PCl3 [Pnma], scheme: MBD, parts: molecules by PBE+MBD → volume in PBE+MBD 31.38 Å³ per atom, lattice energy in PBE+MBD 31.8 kJ/mol